Computed values

r²SCAN+rVV10 run on α-cristobalite SiO2(101) with 4.9 single silanols per nm², band of the torsion of OH bonded to Hf (the higher in wavenumber of 2 such; one mode per cell) at the reacting site before the step O-Hf(C5H5)(OH)2* + H2O → O-Hf(OH)3* + CpH (earlier: HfCp(NMe2)3 binds at O-H and loses NMe2 as HNMe2, then H2O replaces the grafted group's NMe2 with OH, releasing HNMe2 (twice)), 1.6 nm² cell (remark: such values missed their lab check in r2SCAN+rVV10; less sure, as it couples to atoms that were held) finished: harmonic vibrational wavenumber ν̃ = 522 1/cm, harmonic freq. (deuterated, H → D) = 394 1/cm